We ran PBE0 on the fluorine-zirconium pair (F$_{\mathrm{i}}$–Zr$_{\mathrm{Hf}}$) in monoclinic HfO$_2$ (space group P2$_1$/c) (remark: the host may rearrange around Zr_Hf–F_i(0); Zr_Hf–F_i can rearrange into a lower defect) and found that its transition level above valence band (0/-1) is 1.65 eV.
When an arsenic-on-zinc antisite defect in leiteite ZnAs$_2$O$_4$ is calculated with DFT-HSE06, the transition level above valence band (+1/0) is 3.12 eV, the transition level below conduction band (+1/0) is 1.72 eV, the transition level above valence band (0/-1) is 3.48 eV and the transition level below conduction band (0/-1) is 1.36 eV.
We ran DD-RSH-CAM on a calcium-on-bismuth antisite defect in calcium silver bismuth sulfide Ca$_2$AgBiS$_4$ (space group Fmm2) (remark: further charges may be stable) and found that its transition level above valence band (0/-1) is 0.00 eV and its transition level below conduction band (0/-1) is 1.42 eV.
When a substitutional phosphorus impurity at the sulfur site in barium sulfide BaS$_3$ (space group P-42$_1$m) (Wyck. 2c, x/a = 0, y/b = 0.5, z/c = 0.21) is calculated with DFT-HSE06, the transition level above valence band (+1/0) is 0.56 eV, the transition level below conduction band (+1/0) is 1.91 eV, the transition level above valence band (0/-1) is 0.97 eV and the transition level below conduction band (0/-1) is 1.50 eV.